DFT results

Crystal, Space group, Case, Theory, Remark, Result
RbUAuTe3, Cmcm, "(110) surface, 12.5 Å film", LDA, -, work function 4.28 eV
AsGa4N3, "Pmn21, no. 31", "neutral gallium vacancy (VGa) (site 2 of 4), 32-atom supercell, elemental reference states", r2SCAN, -, ΔEf 4.60 eV
AlAs5Ga6Sb2, "P1, no. 1", "selenium at the antimony position (SeSb) (next to 3 Al and 1 Ga), 1 of 6 replaced", r2SCAN, doubtful, energy of substitution -0.72 eV
AlGa2P3(100), "C2, no. 5", t_film = 5.8 Å, r2SCAN, -, surface formation energy 1.06 J/m^2
LaP2Rh2, "P4/nmm, no. 129", -, SCAN, -, electronic DOS in a window of about ±0.4 eV centered on the Fermi energy 0.498 states/eV per atom
NiPt2Ru3, "P3m1, no. 156", -, r2SCAN, without LO-TO splitting, highest Γ-point phonon frequency 283 cm^-1
FOV, "P41212, no. 92", -, HSE06, -, volume per atom 10.9 Å^3/atom
AgF, "P63/mmc, no. 194", -, PBEsol, -, electronic DOS in a window of about ±0.2 eV centered on the Fermi energy 0.338 states/eV per atom; average vF 1.369 10⁵ m/s
AgAl2Ni(110), "P4/mmm, no. 123", t_film = 10.2 Å, PBEsol, doubtful, electronic DOS in a window of about ±0.2 eV centered on the Fermi energy 0.338 states/eV per atom
FeMgPtRh(110), "F-43m, no. 216", t_film = 6.4 Å, r2SCAN, -, surface formation energy 1.69 J/m^2
Mo3S10W2, "Cm, no. 8", -, rVV10, -, directional harmonic mean hole mass ⟨1/mh*⟩⁻¹ 0.713 m_e; Voigt–Reuss–Hill shear modulus 36.94 GPa; polycrystalline Young's modulus (Hill) 91.53 GPa; Poisson's ratio νH in the Hill approximation 0.239
WRu2Ir, Cmcm, -, r2SCAN+SOC, -, electronic DOS in a window of about ±0.4 eV centered on the Fermi energy 0.650 states/eV per atom
Hf3Si8Ti5, "Pm, no. 6", "germanium at the silicon position (GeSi) (site 4 of 8), 1 of 16 replaced", r2SCAN, -, electronic DOS in a window of about ±0.4 eV centered on the Fermi energy 0.341 states/eV per atom
Cd4SeTe3, Amm2, -, PBEsol+D3(BJ), doubtful: it includes the strain energy of another functional's geometry, enthalpy of formation -0.29 eV per atom
TiNbFe4, F-43m, "neutral Fe-on-Nb antisite, 24-atom cell", PBEsol, -, electronic DOS in a window of about ±0.4 eV centered on the Fermi energy 1.291 states/eV per atom; spin polarisation of the electronic states near the Fermi level -11.49 %; net magnetic moment of the simulation cell (spin only) 19.61 μ_B; largest local spin magnetic moment μ_spin 2.462 μ_B
NbNiSi, "P4/nmm, no. 129", "gallium at the silicon position (GaSi), 1 of 8 replaced", r2SCAN, -, unit cell dimension a 3.561 Å; length of lattice vector c 6.428 Å; avg. dopant–NN distance (4 neighbors) 2.373 Å; volume change per atom 0.784 %